Calculated properties

Compound  System  Theory  Remark  Mo 3d5/2 core-level binding energy relative to E$_{F}$ (calibrated against one experimental peak) [eV]  Mo 3d5/2 chemical shift referenced to the substrate's own Mo 3d5/2 line [eV]  Mo 3d5/2 BE shift from the substrate line (initial-state part only) [eV]  Mo 3d5/2 XPS shift due to final-state effects, measured from the substrate's own peak [eV]
Mo(110)-(2×1) with 0.5 ML of O in threefold hollow sites  surface Mo atom (bonded to 2 O and 10 Mo, and to Zn of the adsorbate; 1.1 Å below the adsorbate-free surface's top heavy atom) beside reacted ZnEt2 (split into C2H5Zn (on Mo) and C2H5 (on Mo)), coverage 0.89 per nm²  r2SCAN ΔSCF on r2SCAN+rVV10 geometries  its lab check passed, but had no case like this; other products may be lower  228.23  0.34  0.40  -0.06